| Formula | Space group | Case | Functional | Remark | Result |
|---|---|---|---|---|---|
| SiO₂/Si(001) stack (structure 4) | - | Si atom (bonded to 2 O at 1.62 to 1.65 Å and 2 Si at 2.34 to 2.38 Å; 2.3 Å into the Si from the interface) in a stack | HSE06 ΔSCF | atoms' shifts narrowly missed their lab check; one small model of the interface; the frozen core made Si's shifts 12% too large in test molecules | Si 2p binding energy shift relative to the average inside the Si layer 1.69 eV |
| bixbyite In₂O₃ | Ia3̄, #206 | Liᵢ center, Δμi = 0 for all elements, relative to the elemental phases | HSE06 | a lower state may be missing; not checked against measurements | formation energy with the Fermi level at midgap -2.41 eV; defect charge state q (EF at midgap) 1 e; E_form at the VBM (q = +1) -3.71 eV |
| insertion channel of the gas-phase SiF₂ + GaF₃ reaction leading to Ga(SiF₃)F₂ | - | - | ωB97X-D3(BJ) | - | molar reaction entropy ΔrS at T = 298 K and p = 1 bar -157.3 J/(mol K); ΔZPVE from reactants to products 8.9 kJ/mol |
| amorphous InGaZnO₄ surface at a coverage of 6.9 OH per nm² | - | C atom (bonded to 3 H and C; one of 3 alike) of intact adsorbed InEt3, surface coverage 0.86 nm⁻² | PBEsol ΔSCF on r²SCAN+rVV10 geometries | not checked against measurements; one small patch, and a learned potential made the glass; the surface is metastable, as it has a lower form | core-level C 1s binding-energy shift (relative to C bonded to 3 H and C in gaseous InEt3) -1.12 eV |
| a-Al₂O₃ with a surface OH coverage of 7.2 per nm² | - | full inhibitor layer of imidazole (bound by imidazole → imidazole*), 1.11 nm² supercell, coverage of 1.8 molecules/nm² | transition-state theory on HSE06-D3(BJ)//r²SCAN+rVV10 | r2SCAN+rVV10 missed its lab check on layers' densities and losses; one more molecule would fit; one patch of a glass that a learned potential made; the slab has a lower form | log10 of the first-order rate constant for molecular desorption in s⁻¹ at 150 °C 5.6; log10 of the first-order rate constant for molecular desorption in s⁻¹ at 250 °C 7.8; log10 of the first-order rate constant for molecular desorption in s⁻¹ at 350 °C 9.3; log10 of the first-order rate constant for molecular desorption in s⁻¹ at 450 °C 10.4 |
| Ni₂Si | Pnma, #62 | Ni_Si-V_Si pair | r²SCAN + transition-state theory with r²SCAN vibrations | this method missed its lab check on diffusion in compounds; uses lower magnetic states in which it wasn't relaxed | lg D of the migrating defect in the [010] direction (b axis), D in cm² s⁻¹, 300 °C -13.1 |
| gas-phase reaction V(NtBu)(NMe2)3 → V(NtBu)H(NMe2)2 + MeN=CH2 | - | - | ωB97M(2)//PBE0-D3(BJ) | not checked against measurements | single-step enthalpy barrier at 298 K 180.0 kJ/mol |
| hcp Ru(10-12) with a flat, clean surface | - | cut with its top layer 0.53 Å above the next, primitive surface cell | r2SCAN | not checked against measurements | proportion of electrons scattered into another band on reflection 0.53 |
| monoclinic ZrO₂ | P2₁/c, #14 | Cl(O)-V(O) pair, charge -2, spin 1/2, on the O site with 4 Zr at a mean 2.21 Å and the O site with 3 Zr at a mean 2.09 Å, about C1 symmetry, nucleus: Zr with 7 O at 2.06 to 2.25 Å, 3.44 Å from the atom with the most spin | DD-PBE0 on HSE06 geometries | hardly checked against measurements for such a metal; much of the isotropic part may be the PAW potential's error; the isotropic part is numerically unsure by about 3 MHz; the orbital term is left out, and may be large; the isotropic part lacks core polarization | isotropic hyperfine parameter a for zirconium-91 -5.79 MHz |
| interstitial hydrogen near the interface between amorphous SiO₂ and the underlying amorphous InGaZnO₄ | - | amorphous InGaZnO₄ layer, 1.0 Å away from interface 1, bonded to 1 oxygen when the charge is +1 and to 2 gallium when it is -1 | r2SCAN | one site in one model; shallow levels aren't counted | stable charge q between the valence and conduction band edges of a-InGaZnO₄ 1 e |
| 5-layer stack of GaSe in AbbA CaaC AbbA CaaC AbbA stacking | - | stacking order: bottom → top, anions: uppercase | rev-vdW-DF2 with spin-orbit coupling | not checked against measurements | atom-averaged electrostatic potential of layer 2 minus that of layer 1 (counting from the bottom) 37.6 mV; atom-averaged electrostatic potential of layer 3 minus that of layer 2 (counting from the bottom) -24.8 mV; atom-averaged electrostatic potential of layer 4 minus that of layer 3 (counting from the bottom) 24.8 mV; atom-averaged electrostatic potential of layer 5 minus that of layer 4 (counting from the bottom) -37.6 mV |
| IrCl₄ + O⁻ channel of DEA to gaseous IrOCl₄ | - | - | r²SCAN-D4//ωB97X-D3(BJ) | not checked against measurements | 0 K thermochemical threshold energy 1.82 eV |
| pristine W(110) | - | intact adsorbed benzene, surface coverage 0.88 nm⁻² | r²SCAN on r²SCAN+rVV10 geometries | - | post-adsorption work function φ 4.20 eV |
| MoSi₂ | I4/mmm, #139 | Sn(Si) center | r2SCAN | - | Sn Bader charge 0.24 e; atomic magnetic moment of tin 0.0 μB; defect relaxation volume 9.5 Å³; d_min(Sn-Mo) 2.66 Å; d_min(Sn-Si) 2.68 Å |
| BN | F4̄3m, #216 | Co(B) center | HSE06 | less sure for a partly filled d or f shell; a charge may not be stable; the host's gap may be too narrow; this method missed its lab check | (2+/+) defect level above the top of the valence band 0.01 eV; (2+/+) defect level below the bottom of the conduction band 5.78 eV |
| gas-phase reaction Si(CH3)3(N(CH3)2) + cyclo[OSiH2OSiH2] → Si(CH3)3(OSiH2OSiH2N(CH3)2) | - | second reactant: a molecular model of a siloxane ring of two Si; surface modeled: silica | ωB97X-D3(BJ) | - | molar reaction entropy ΔrS at T = 298 K and p = 1 bar -148.8 J/(mol K); ΔZPVE from reactants to products 5.7 kJ/mol |
| cyclo[CH(O)CHCH2CH2CHCH] adsorbed on Ir(211) | - | - | rev-vdW-DF2 | - | net charge of the adsorbed species by Bader analysis -0.49 e; ΔΦ (after minus before adsorption) at one adsorbate per 1.09 nm² -0.69 eV; top harmonic vibrational frequency of the adsorbed species 3032 cm⁻¹ |
| normal spinel MgAl₂O₄ | - | As(O) center, Δμi = 0 for all elements, relative to the elemental phases | rev-vdW-DF2 with HSE06 band edges | not checked against measurements | formation energy with the Fermi level at midgap 10.20 eV; defect charge state q (EF at midgap) 1 e |
| O vacancy with 2 added H atoms near the amorphous Al₂O₃/amorphous InGaZnO₄ interface | - | 0.6 Å into the a-Al₂O₃ from interface 1 | HSE06 | one site in one model; a lower structure may be missing; not checked against measurements | passivation energy gain relative to 2 free H atoms (positive = bound), for charge +2 both with and without the added atoms 4.43 eV |
| H diffusion into the Si-terminated NiSi₂(111) surface | - | the most weakly bound atom of an adsorbed layer of 9.8 H atoms/nm² (5 per cell), with the others left on the surface, from its most stable site on the surface to that up to 2.58 Å deep, no tunneling | RPBE + harmonic transition-state theory on rescaled rev-vdW-DF2 geometries and vibrations | not checked against measurements | log₁₀(k/s⁻¹) at 200 °C -1.2; log₁₀(k/s⁻¹) at 300 °C 1.3; log₁₀(k/s⁻¹) at 400 °C 3.1 |
| RuF₄(a) → RuF₃(a) + F(a) on the Al-terminated (100) face of RuAl | - | - | r²SCAN+rVV10//rev-vdW-DF2 | the same calculation in rev-vdW-DF2 missed its lab check; further bonds break past the saddle | barrier height from the adsorbed reactant to the transition state 0.75 eV |
| the reaction C2H4* → CH2CH* + H* on Rh(111) precovered with 4.0 CH per nm² | - | 1.01 nm² cell | harmonic transition-state theory on optB88-vdW//rev-vdW-DF2 | the same calculation in rev-vdW-DF2 missed its lab check on clean surfaces' barriers; any barrier to entering the layer is left out | base-10 logarithm of the reaction probability per incident gas molecule at 300 °C, if not blocked by the layer 0.0 |
| lone Pt atom on a substrate-free pristine 1H-WSe₂ single layer | - | adsorbed state, 81-atom supercell of the sheet | r²SCAN+rVV10 | - | absolute HOMO level on the vacuum scale, atom side -5.25 eV; energy of the lowest unoccupied state referenced to the atom-side vacuum level -3.68 eV |
| hydroxylated anatase TiO2(001), with 4.7 terminal OH per nm² | - | reaction OH* + aniline → NHPh* + H2O (surface group's replacement), 1.28 nm² cell | rev-vdW-DF2//r²SCAN+rVV10 | not checked against measurements; the barrier may be largely the molecule's release from another site | Ea from the adsorbed state 1.14 eV; relative energy of the transition state (zero = separated reactants) 0.26 eV; Ea,rev (from adsorbed products) 0.08 eV; Ea,overall incl. desorption (largest energy increase from any state to a later one) 1.35 eV |
| dissociative electron attachment to gas-phase Ir(CO)₃ producing Ir(CO)₂⁻ and CO | - | - | B2GP-PLYP-D3(BJ)//ωB97X-D3(BJ) | not checked against measurements | 0 K thermochemical threshold energy -0.85 eV |
| O vacancy occupied by two H in amorphous In-Ga-Zn oxide with In:Ga:Zn = 1:2:1 | - | n = 8 electron-trap sites, EF = E_CBM | HISS | a learned potential made the glass; not checked against measurements | proportion of sites with a stable charge of +2 62 %; proportion of sites with a stable charge of 0 38 % |
| reactant adduct in the vapor-phase protolysis step HfF₄ + N₂H₄ → Hf(NH₂NH)F₃ + HF | - | 2S+1 = 1 | ωB97X-D3(BJ) | - | length of the Hf–F bond that is cleaved in the reaction 1.94 Å; MBO(Hf–F) for the bond broken during the reaction 0.88; length of the H–N bond that is cleaved in the reaction 1.01 Å; MBO(H–N) for the bond broken during the reaction 0.98; Hf–N distance (bond formed in the reaction) 2.42 Å; Hf–N Mayer BO (bond made in the reaction) 0.34 |
| gaseous Sn(OH)3 | - | name: trihydroxotin | CCSD(T)//ωB97X-D3(BJ) | not checked against measurements | vertical ionization potential 9.00 eV; adiabatic ionization potential 8.02 eV; EA_vert 2.29 eV; adiabatic electron affinity (AEA) 3.05 eV; anion VDE 3.68 eV |
| antipolar Pbca phase of HfO₂ with Gd and Ta substituted on 6.25% and 6.25% of the cation sites, respectively | - | stress-free, Hf₂₈Gd₂Ta₂O₆₄ SQS supercell, one configuration | HSE06 on r²SCAN+rVV10 geometries | not checked against measurements; 4f levels left out | theoretical electronic band gap (counting any defect levels) 5.38 eV |
| bare C54-TiSi2(001) | - | reaction Hf(NMe2)4 → Hf(NMe2)3* + NMe2* (Hf(NMe2)4 = tetrakis(dimethylamido)hafnium) at a full inhibitor layer of (dimethylamino)trimethylsilane (bound by SiMe3(NMe2) → SiC3H9* + C2H6N*; 1.3 per nm²), less one molecule per cell,, 1.57 nm² cell | r²SCAN+rVV10 | the slab has a lower form | Bader charge on the reacting Si atom in the transition state -0.91 e; Bader charge on the reacting Hf atom in the transition state 2.10 e; Bader charge on the reacting N atom in the transition state -1.22 e |
| amorphous oxide with a metal composition of In:Ga:Zn = 2:2:1 | - | O atom (bonded to 3 In and 1 Ga at 1.94 to 2.29 Å), defect-free, melt-quenched sample 3 | r²SCAN with semicore states | such values missed their lab check; a learned potential made the glass; the sign means little, as η is near 1 | ¹⁷O quadrupolar coupling constant C_Q 1.86 MHz |
| hydroxylated rutile SnO2(110), with 4.7 terminal OH and 4.7 bridging OH per nm² | - | C atom (in C3H9Si; bonded to 3 H and Si; one of 3 alike) of the adsorbed product of the step O-H* + SiMe3(NMe2) → O-SiMe3* + HNMe2, surface coverage 0.78 nm⁻² | r²SCAN on r²SCAN+rVV10 geometries | the product may have lower forms | Bader charge on C in the ground state -0.73 e; final-state Bader charge of C, including the core-hole charge -1.39 e; core-hole-induced increase in the adsorbate's Bader electron count (overestimates CT) 0.08; spread of the C 1s initial-state shifts across like atoms (highest minus lowest) 0.38 eV |